DFT results

Si2GeC (P-4m2) was studied in GGA-PBE (remark: doubtful: it includes the strain energy of another functional's geometry), where its energy of mixing from SiC and SiGe in the F-43m structure equals 429.4 meV/atom.